DFT results

Formula, System, Theory, Remark, Lattice constant along the M–O chain axis [Å], Halogen-bridged-axis lattice constant [Å], Thickness between the outermost atomic planes [Å], "Dimerization amplitude Δd, long minus short M–M distance across the halogen bridges [Å]"
NbOI₂-structured monolayer ZrOF₂, relaxed from a polar start, DFT-r2SCAN, not checked against measurements; it has no polar well, 3.956, 6.745, 2.57, 0.000